Calculations on HfAg₂BaSe₂S₂ in C2 with HSE06 hybrid DFT (remark: doubtful: it includes the strain energy of another functional's geometry) yield a mixing enthalpy with respect to I222 BaAg₂HfSe₄ and I222 BaAg₂HfS₄ of 3.190 meV/atom.